Computed values

[r2SCAN+rVV10] orthorhombic RbCuO in Pnma, orthorhombic: formation enthalpy = -1.06 eV per atom
[r2SCAN meta-GGA] CaP5 in P21/m: formation enthalpy = -0.45 eV per atom
[r2SCAN meta-GGA] rhombohedral KNa2Au3Sb2 in R-3m, rhombohedral: formation enthalpy = -0.49 eV per atom
[r2SCAN+rVV10] PbTe in P63/mmc: formation enthalpy = -0.47 eV per atom; vs expt.: PbTe (Fm-3m): formation enthalpy -70.7 kJ/mol, or -0.366 eV/atom (298 K)